formula & symmetry & case & method & remark & result \\
\hline
Pb$_{3}$HgS$_{4}$ & Pmm2, #25 & - & HSE06 hybrid DFT & - & calculated band-gap energy 0.29 eV \\
Sn$_{2}$BiNbO$_{6}$ & R3, #146 & - & B1WC & - & calculated band-gap energy 2.75 eV \\
KNbS3 & Amm2 & -3.6% uniaxial strain along [001], other dimensions held & DFT (PBEsol) & doubtful: the k-mesh, or the interpolation on it, may be too coarse & shortest bond length from Nb to its first coordination sphere 2.238 angstrom \\
Nb$_{2}$Ru$_{3}$ & I4/mmm, #139 & - & RPA@r2SCAN & - & ΔE$_{f}$ -0.15 eV atom⁻¹ \\
monoclinic SrMg₃PbN₄ & Cm & - & r2SCAN meta-GGA & - & CBM effective mass 0.16 mₑ \\
YNiPb & P63/mmc & - & SevenNet-0 (machine-learned potential) & - & mean atomic volume 22.2 Å3/atom \\
TiNiGe & P-6m2, #187 & - & OFR2 & - & density of states N(E) averaged over approximately E$_{F}$ ± 0.2 eV 0.654 states/eV per atom; ⟨v$_{F}$⟩ 3.037 10⁵ m/s \\
MgMn$_{2}$SSe$_{2}$ & Imm2, #44 & - & HSE06 hybrid DFT & not the ground state & θ$_{D}$^el 248.4 K \\
AgCu$_{3}$ & Pmmn, #59 & - & PET-OMAD-S (machine-learned potential) & without LO-TO splitting & highest Γ-point phonon frequency 246 cm^-1 \\
SrPdAl & P-62m, #189 & - & DFT (PBEsol) & - & elastic stiffness coefficient c$_{33}$ 109.7 GPa; elastic stiffness coefficient c$_{44}$ 35.94 GPa; Voigt-Reuss-Hill Poisson ratio ν$_{VRH}$ 0.333; longitudinal wave velocity of the polycrystalline aggregate 4.164 km/s; speed of sound (shear waves, polycrystal) 2.083 km/s; θ$_{D}$^el 249.5 K \\
HfTi7S8 & P-6m2 & - & rev-vdW-DF2 & doubtful: the average over energy may be far from the value at the Fermi level itself, and can even change the other way & density of states N(E) averaged over approximately E$_{F}$ ± 0.4 eV 0.326 states/eV per atom \\
Si$_{2}$CN$_{4}$ & Aea2, #41 & ε_[010] = +0.5%, uniaxial & r2SCAN meta-GGA & - & strain-induced change in total energy 0.404 meV per atom; uniaxial stress (tension positive) 1.949 GPa \\
Ir$_{7}$RhNi$_{2}$ & P3m1, #156 & ε_[0001] = -1.5%, uniaxial & MACE-MPA-0 (machine-learned potential) & - & strain-induced change in total energy 3.350 meV per atom; uniaxial stress (tension positive) -5.215 GPa \\
Nb$_{2}$CrFe$_{3}$ & P6$_{3}$/mmc, #194 & ε_[0001] = +1.2%, uniaxial & PET-OMat-S (machine-learned potential) & - & mean atomic volume 13.2 Å3/atom \\
Ca$_{3}$CdO$_{4}$ & Pmmm, #47 & - & HSE06 hybrid DFT & - & strong-absorption onset (α = 10 μm⁻¹) 5.069 eV; reflectance at 589 nm 9.455 %; index of refraction at 589 nm 1.888; extinction coefficient k at 589 nm 0.000; index of refraction at 193 nm 2.192; extinction coefficient k at 193 nm 0.379 \\
TiAu$_{6}$Pb & C2/m, #12 & - & optB88-vdW & - & density of states N(E) averaged over approximately E$_{F}$ ± 0.2 eV 0.460 states/eV per atom \\